DFT results

When a (001)-oriented GeS2 surface (space group I-42d, tetragonal) (a half-occupied layer of Ge termination above 2 S) is calculated with DFT-r2SCAN, the occupied surface-state energy relative to the VBM is 0.56 eV and the directionally averaged tensile surface stress is 0.6 N/m.
When dilute-limit Cr incorporation in C54 TiSi2 is calculated with DFT-r2SCAN (remark: it replaces Ti; with a chemical potential of -1.59 eV for the replaced atom), the solution energy E_sol (elemental solute reference) is -0.29 eV.
When the Be_B defect in BaGa(BO3)F2 (space group P63/m, hexagonal) is calculated with r²SCAN with HSE06 band edges, the E(0/-) - E_VBM is 2.22 eV and the E_CBM - E(0/-) is 4.99 eV.
We ran DFT-r2SCAN on a (110)-oriented Cd4OS3 surface (space group Pmn21, orthorhombic) (CdO termination above Cd) and found that its outward relaxation of surface O atoms relative to the slab center is -0.31 Å and its outward relaxation of surface Cd atoms relative to the slab center is -0.46 Å.
We ran DFT-r2SCAN on a (011) slab of La-Y-Ni-Pd compound LaYNiPd (space group Amm2, orthorhombic) (a half-occupied layer of Y termination above La and, on the other side, a half-occupied layer of Y termination above Pd) and found that its averaged surface energy E_surf is 1.22 J m-2 and its average of the principal surface stresses (mean of both faces, tension positive) is 1.4 N/m.
We ran DFT-r2SCAN on a (110) slab of Ca3CuIrO6 (calcium copper iridium oxide) (space group C2/c, monoclinic) (O termination above Ca, from the bulk band edges) and found that its conduction band minimum below the vacuum level is 3.7 eV.
When the (010) surface of Bi3FeO6 (space group Cmc21) (ending in 2 O over O) is calculated with r²SCAN+U, the surface energy σ is 0.4 J m-2.
When the Cd_Ga-Be_Ga associate in wurtzite GaN (space group P63mc, hexagonal) is calculated with DFT-HSE06 (remark: the host may rearrange around Be_Ga–Cd_Ga(+1)), the E(+/-) - E_VBM is 0.48 eV and the E_CBM - E(+/-) is 2.72 eV.
We ran r²SCAN with HSE06 band edges on Zn vacancy in MgZn2(AsO4)2 (space group P21/c) (in the growth that favours it most) (remark: further charges may be stable) and found that its formation energy (E_F = E_g/2) is 2.83 eV.
When the (001) surface of Y2CoF8 (space group C2/m) (ending in half a plane of Co over F, from the bulk band edges) is calculated with r²SCAN+U, the conduction band minimum below the vacuum level is 3.7 eV.
When a (010) slab of HfZrO4 (hafnium zirconium oxide) (space group Cmmm, orthorhombic) (O termination above HfZrO2, from the bulk band edges) is calculated with DFT-HSE06, the ionization energy is 8.5 eV.
We ran DFT-r2SCAN on the dilute C_Se defect in Cu3SbSe4 (space group I-42m, tetragonal) and found that its solution enthalpy at the solid solubility limit is 3.23 eV and its solute misfit volume is -26.3 Å³ per solute atom.
When the Co_Al defect in Al4SiO8 (space group C2/m, monoclinic) (site 4i at 0.24 0 0.64) is calculated with r²SCAN with HSE06 band edges, the zero-phonon transition energy for electron capture by the q = +1 defect is 5.55 eV, the structural relaxation energy after a defect of charge +1 captures an electron is 0.76 eV, the mean phonon energy of the q → q − 1 electron-capture transition with q = +1 is 95 meV, the lower bound to the Huang-Rhys S factor for electron capture at a centre in charge state +1 is 7.9, the classical nonradiative multiphonon (NMP) barrier for electron capture in charge state +1 is 7.61 eV and the peak photon energy emitted if electron capture by the +1 charge state is radiative is 4.80 eV.
When the Pb_Bi defect in BaBi2O4 (barium bismuth oxide) (space group C2/m, monoclinic) (site 4i at 0.1 0 0.81) is calculated with r²SCAN+rVV10 with HSE06 band edges, the E(0/-) - E_VBM is 1.04 eV and the E_CBM - E(0/-) is 2.68 eV.
We ran r²SCAN+rVV10 on the (103) surface of Ag2MgSnSe4 (space group I-42m) (ending in Ag over Se and Mg, from the bulk band edges) and found that its conduction band minimum below the vacuum level is 5.1 eV.
We ran DFT-r2SCAN on a neutral O vacancy in Hf3TiO8 (space group I-42m) (site 8i at 0.22 0.22 0.41, O-rich) and found that its defect formation enthalpy ΔH_f is 6.0 eV.
When a (101) slab of NdRh3Si2 (neodymium rhodium silicide) (space group Imma, orthorhombic) (a half-occupied layer of Rh termination above 2 Si) is calculated with DFT-r2SCAN, the directionally averaged tensile surface stress is 1.8 N/m.
When Ag2Ti2P2S11 (space group Pnma, orthorhombic) is calculated with r²SCAN+rVV10, the minimum P–S interatomic distance is 2.00 Å, the NN S–S separation is 2.03 Å, the minimum Ti–S interatomic distance is 2.31 Å and the minimum Ag–S interatomic distance is 2.56 Å.
When the neutral V_O defect in Ca2Ga2O5 (calcium gallium oxide) (space group Ima2, orthorhombic) (site 8c at 0.14 0.07 0.46, O-rich) is calculated with DFT-r2SCAN, the defect formation enthalpy ΔH_f is 4.5 eV.
When the Si_i defect in K2NiF4-type Ca2SiO4 (space group I4/mmm, tetragonal) (in the growth that favours it most) is calculated with r²SCAN with HSE06 band edges, the formation energy (E_F = E_g/2) is 6.34 eV.
When the N_Se defect in AgZnInSe3 (silver zinc indium selenide) (space group Cm, monoclinic) (site 2a at 0.18 0 0.94) is calculated with r²SCAN+rVV10 with HSE06 band edges, the E(0/-) - E_VBM is 0.11 eV and the E_CBM - E(0/-) is 0.84 eV.
When a (001)-oriented Sc6AsS4 surface (space group Cmcm, orthorhombic) (S termination above Sc and ScAs) is calculated with DFT-r2SCAN, the work function Φ is 4.0 eV.
When a (101) slab of SrPdSnGe2 (strontium palladium tin germanide) (space group I4mm, tetragonal) (Sr termination above Ge and, on the other side, Ge termination above Sn) is calculated with DFT-r2SCAN, the averaged surface energy E_surf is 0.86 J m-2 and the average of the principal surface stresses (mean of both faces, tension positive) is 1.1 N/m.
When a (10-10) slab of Ni-In compound Ni2In3 (space group P-3m1, trigonal) (NiIn termination above NiIn) is calculated with DFT-r2SCAN, the work function Φ is 4.2 eV.